Simulation summary

Compound  Space group  Case  Theory  Phonon frequency below which 50% of the heat is carried [cm-1]  Phonon frequency below which 90% of the heat is carried [cm-1]
hexagonal Mg7Si2O8(OH)6  P6_3  at 300 K  DFT (r2SCAN)  94  152
hexagonal La3AlVSe7  P6_3  at 600 K  r2SCAN+rVV10  32  102
trigonal InSnSe  P-3m1  at 300 K  r2SCAN+rVV10  34  68
orthorhombic Ga4SnO7  Pmn2_1  at 600 K  DFT (r2SCAN)  39  201
cubic Nb3Te  Pm-3n  at 300 K  DFT (r2SCAN)  123  196
PrV2O6(IO3)  Pbcm  at 600 K  DFT (r2SCAN)  71  558
Ga2SeS2  Imm2  at 300 K  DFT (r2SCAN)  53  106
rhombohedral Zn2FeCr3O8  R-3m  at 600 K  r2SCAN+U  72  217
ε-Ag3Sn  -  at 300 K  DFT (r2SCAN)  42  102
monoclinic Tb4N2Se3  C2/m  at 300 K  DFT (r2SCAN)  50  140
Bi2Te2S  R3m  at 300 K  r2SCAN+rVV10  27  77
orthorhombic BiTaO4  -  at 600 K  DFT (r2SCAN)  64  339
orthorhombic NaSrFeF6  P2_12_12_1  at 300 K  r2SCAN+U  39  201
cubic Ba2TaWO6  Fm-3m  at 600 K  r2SCAN+U  84  286
tetragonal Ba2ZnSe2F2  P-4m2  at 300 K  DFT (r2SCAN)  55  136
PdSiF6  R-3  at 300 K  DFT (r2SCAN)  44  96